GaInBa8Sb6O24 (I-4m2, #119) by r2SCAN+rVV10 -> mean atomic volume 14.4 Å³ per atom
LaSi2 (P42/mmc) by DFT-r2SCAN -> mean atomic volume 21.8 Å³ per atom
SnIn3Pt3PdTi4Li3 (R3m, #160) by HSE06, on the structure from r2SCAN+rVV10, of the electrons alone, at long wavelengths -> HSE06-calculated refractive-index anisotropy Δn 0.012, n_HSE06 4.352
WSe2 (P63/mmc, #194) by HSE06+D3 -> static εr 12.4 [experiment: static permittivity 9 (along c)]
Au2Be3 (Cmcm), (001) surface by DFT-r2SCAN -> surface energy σ 1.17 J/m²
CsZnInTe3 (C2/c), (001) surface by DFT-r2SCAN -> surface energy σ 0.15 J/m²
Sn2BaLi2Te4 (R-3m, #166) by DFT-HSE06 -> calculated band gap 1.70 eV
Ir3AgO8 (C2/m, #12) by DFT-r2SCAN -> mean atomic volume 11.0 Å³ per atom
In2CaGeN4 (I-42m, #121) by DFT-r2SCAN -> elastic shear modulus 47 GPa, Young's modulus (Y) 126 GPa
HfCdN2 (R-3m, #166) by DFT-r2SCAN -> net magnetization 0.00 Bohr magnetons per atom
InAuSiTe4 (P222, #16) by DFT-HSE06 -> calculated band gap 0.81 eV
NH4Al6(C3H6ON5)F20·H2O (P1, #1) by r2SCAN+rVV10 -> net magnetization 0.00 Bohr magnetons per atom
SnGeSe2 (R3m, #160), temperature: 300 by Boltzmann equation in r2SCAN+rVV10 -> Tr(κL)/3 at 300 K from DFT (r2SCAN) and the Boltzmann transport equation 1.26 W/(m K), κ_lat along the lowest-conductivity axis (T = 300 K, BTE, r²SCAN) 1.01 W/(m K), r2SCAN Boltzmann-transport lattice thermal conductivity anisotropy (highest/lowest direction) at 300 K 1.37, mean relative phonon linewidth at 300 K (BTE, r2SCAN) 6.51 %, coherence fraction κC/(κP + κC) at 300 K from r2SCAN BTE calculations 18.70 %
Gd2N (P-3m1, #164) by DFT-r2SCAN -> highest magnetic moment on any atom 7.08 μ_B, spontaneous magnetization 0.00 T, modulus of the electron spin polarization P(EF) 0.00 %, energy gain of the FM state over the most stable alternative spin configuration -34 meV per magnetic atom
GaCdSbS (Pmn21, #31) by r2SCAN+rVV10 -> mean atomic volume 26.6 Å³ per atom
CoFe2 (I4/mmm, #139) by DFT-r2SCAN -> highest magnetic moment on any atom 2.94 μ_B, spontaneous magnetization 2.52 T, modulus of the electron spin polarization P(EF) 13 %, energy gain of the FM state over the most stable alternative spin configuration 279 meV per magnetic atom [experiment: CoFe2 (phase not stated): saturation magnetisation 2.43 T (298 K, saturation induction, approximate composition)]